Calculated properties

Within r2SCAN, an In atom (bonded to 5 O; 2.88 Å from the defect) at an O vacancy (charge +2; the missing O was bonded to 3 In and 1 Zn; nearest metals In at 2.1 Å, Zn at 2.2 Å, In at 2.4 Å, In at 2.9 Å and Ga at 3.0 Å) in amorphous InGaZnO₄ (a-InGaZnO₄) (remark: not checked against measurements; a learned potential made the glass; without the cell's charged background, about 0.2 eV higher per unit of positive charge; with the core hole its sign may differ) is found to have an initial-state In 1s core-level binding energy shift relative to the In average in the defect-free film of 0.51 eV and an initial-state indium 1s core-electron binding energy minus that of the same atom without the defect of 0.23 eV.